Within optPBE-vdW, AgBi3As2Te2 in P-4m2 is found to have an average DOS within approximately ±0.2 eV of the Fermi level of 0.344 states/eV per atom.
Within WC, Hf2Sn in I4/mmm (+3% biaxial strain in the (001) plane, other dimensions held) (remark: doubtful: the average over energy may be far from the value at the Fermi level itself, and can even change the other way) is found to have an average DOS within approximately ±0.2 eV of the Fermi level of 0.536 states/eV per atom.
AgCuAu2Sn2 in Immm was studied in r²SCAN, where its average DOS within approximately ±0.2 eV of the Fermi level equals 0.315 states/eV per atom.
Zr5Ni4Al in P4/m (+0.8% uniaxial strain along [110]) was studied in DFT-LDA, where its average DOS within approximately ±0.2 eV of the Fermi level equals 0.708 states/eV per atom.
Within BLYP, CrIr3 in Pm-3m is found to have an average DOS within approximately ±0.2 eV of the Fermi level of 0.741 states/eV per atom, a ⟨vF⟩ of 5.660 10⁵ m/s, a spin polarization near the Fermi level of 40.36 % and a largest local magnetic moment (spin contribution) of 1.786 Bohr magnetons.
Cu6GaSb in Pmm2 (+4.5% shear strain between [001] and [100]) was studied in GGA-PBEsol, where its average DOS within approximately ±0.2 eV of the Fermi level equals 0.270 states/eV per atom, its ΔE vs. the undeformed cell equals 4.223 meV atom⁻¹ and its shear stress equals 2.403 GPa.
NbS in P-6m2 (+1.5% uniaxial strain along [1-100]) was studied in SCAN+rVV10, where its average DOS within approximately ±0.2 eV of the Fermi level equals 0.594 states/eV per atom, its ⟨vF⟩ equals 5.891 10⁵ m/s, its ΔE vs. the undeformed cell equals 2.511 meV atom⁻¹ and its uniaxial stress σ (positive in tension) equals 3.600 GPa.
Within r2SCAN+rVV10, Pd2Se3 in R-3m (on the lattice of Pd2Te3) is found to have an average DOS within approximately ±0.2 eV of the Fermi level of 0.663 states/eV per atom, a second-order elastic constant C11 of 26.81 GPa, a second-order elastic constant C12 of -6.18 GPa, a second-order elastic constant C13 of -25.81 GPa, a second-order elastic constant C33 of -25.94 GPa and a second-order elastic constant C44 of 4.62 GPa.
Sc3Ni4Zn2 in C2/m (on the lattice of Sc3Pd4Zn2) was studied in r2SCAN+rVV10, where its average DOS within approximately ±0.2 eV of the Fermi level equals 0.624 states/eV per atom.
Within DFT-LDA, SrAg2Si2 in I4/mmm (+2% biaxial strain in the (001) plane, other dimensions held) is found to have an average DOS within approximately ±0.2 eV of the Fermi level of 0.319 states/eV per atom.
Within optB88-vdW, ReCo3 in P6_3/mmc (on the lattice of ReIr3) (remark: doubtful) is found to have an average DOS within approximately ±0.2 eV of the Fermi level of 1.266 states/eV per atom.
Within vdW-DF2, MoCu3 in Fm-3m is found to have an average DOS within approximately ±0.2 eV of the Fermi level of 0.808 states/eV per atom and a ⟨vF⟩ of 2.531 10⁵ m/s.
Within AM05+SOC, NbRuCoGa in F-43m (on the lattice of NbRuCoAl) is found to have an average DOS within approximately ±0.2 eV of the Fermi level of 0.627 states/eV per atom, a largest local magnetic moment (spin contribution) of 0.822 Bohr magnetons and a largest magnitude of the atomic orbital moment μL of 0.026 Bohr magnetons.
Au2Al in C2/c was studied in GGA-PBEsol, where its average DOS within approximately ±0.2 eV of the Fermi level equals 0.263 states/eV per atom.
Within GGA-PBEsol, IrRh2Fe3Co2 in Fmmm is found to have an average DOS within approximately ±0.2 eV of the Fermi level of 1.347 states/eV per atom, a spin polarization near the Fermi level of 7.74 % and a largest local magnetic moment (spin contribution) of 2.669 Bohr magnetons.
Within GGA-PBEsol, HgBe2SeTe2 in C222 is found to have an average DOS within approximately ±0.2 eV of the Fermi level of 0.046 states/eV per atom.